DFT results

formula, symmetry, system, theory, result
ScCu4Al, F-43m, -, WC, wavenumber of the lowest-lying optical phonon at the Brillouin zone centre (negative if imaginary) 101.3 cm⁻¹
cubic PdCuSc2, Fm-3m, same cell size and shape as PdCuAl2, DFT-LDA, wavenumber of the lowest-lying optical phonon at the Brillouin zone centre (negative if imaginary) 157.8 cm⁻¹
tetragonal BaGaAlSe4, P4/nbm, -, r2SCAN meta-GGA, wavenumber of the lowest-lying optical phonon at the Brillouin zone centre (negative if imaginary) 34.63 cm⁻¹
cubic Cu3BiS4, P-43m, -, HSE06 hybrid DFT, wavenumber of the lowest-lying optical phonon at the Brillouin zone centre (negative if imaginary) 70.27 cm⁻¹
rhombohedral SrCaO2, R-3m, -, r2SCAN meta-GGA, "wavenumber of the lowest-lying optical phonon at the Brillouin zone centre (negative if imaginary) 142.1 cm⁻¹; average lattice thermal conductivity at 300 K 9.022 W/(m K); κ_L (⊥ c, 300 K) 9.206 W/(m K); lattice contribution to the c-axis thermal conductivity at 300 K 8.654 W/(m K); lattice thermal conductivity (κ_xx + κ_yy + κ_zz)/3 at 300 K with one isotope per element 9.093 W/(m K)"
rhombohedral MgCd4Se2Te3, R3m, 4 GPa, r2SCAN meta-GGA, wavenumber of the lowest-lying optical phonon at the Brillouin zone centre (negative if imaginary) 17.26 cm⁻¹
monoclinic W2TiMoSi4, Pm, -, GGA-PBEsol, wavenumber of the lowest-lying optical phonon at the Brillouin zone centre (negative if imaginary) 105.7 cm⁻¹; e-ph coupling constant 0.492; electron mean free path λ (300 K) 3.589 nm
Al5PSb4, Imm2, -, GGA-PBEsol, wavenumber of the lowest-lying optical phonon at the Brillouin zone centre (negative if imaginary) 53.59 cm⁻¹